Calculated properties

Task: estimate the DFT-PBEsol result for In4BiSb2Se (I-42m, #121) ((100) plane strained biaxially by +2%).
Answer: density of states within about 0.2 eV of the Fermi level 0.267 states/eV per atom, energy relative to the unstrained cell 3.326 meV/atom and mean in-plane stress, positive in tension 0.746 GPa

Task: estimate the r²SCAN+D3(BJ)-ATM result for VNbMoP3 (R3, #146) (under biaxial strain of +1.6% in the (0001) plane, other dimensions fixed).
Answer: density of states within about 0.2 eV of the Fermi level 0.495 states/eV per atom, energy relative to the unstrained cell 8.927 meV/atom and mean in-plane stress, positive in tension 6.056 GPa

Q: What does optB88-vdW give for Nb3Pd2 (I4/mmm, #139) ((001) plane strained biaxially by +3%)?
A: The density of states within about 0.2 eV of the Fermi level is 0.905 states/eV per atom.

Task: estimate the WC result for SrRuIrAs2 (I-4m2, #119).
Answer: density of states within about 0.2 eV of the Fermi level 0.383 states/eV per atom

Task: estimate the DFT-r2SCAN result for GaBNSb (P3m1, #156) ((0001) plane strained biaxially by +2.4%).
Answer: density of states within about 0.2 eV of the Fermi level 0.122 states/eV per atom, Drude plasma energy (along c) 1.813 eV, resistivity times mean free path, ρλ (mean over directions) 41.82 10⁻¹⁶ Ω m², resistivity times mean free path, ρλ (in the basal plane) 32.88 10⁻¹⁶ Ω m², energy relative to the unstrained cell 14.58 meV/atom and mean in-plane stress, positive in tension 6.076 GPa

Task: estimate the r²SCAN+D3(BJ) result for V3S4Se2 (P3m1, #156).
Answer: density of states within about 0.2 eV of the Fermi level 0.445 states/eV per atom, spin polarisation near the Fermi level 79.79 % and largest spin moment on one atom 1.176 μB

Q: What does rSCAN give for Ta2AuZn (Cmm2, #35)?
A: The density of states within about 0.2 eV of the Fermi level is 0.577 states/eV per atom and the mean Fermi velocity is 4.929 10⁵ m/s.

Q: What does rMGGAC give for RbTaF3 (Pm-3m, #221)?
A: The density of states within about 0.2 eV of the Fermi level is 1.122 states/eV per atom.